NaBa₄YIr₂O₁₂ (R3̄m, #166) / DFT (r2SCAN) (remark: the magnetic order is undecided) / magnetic moment: 0.00 μ_B/atom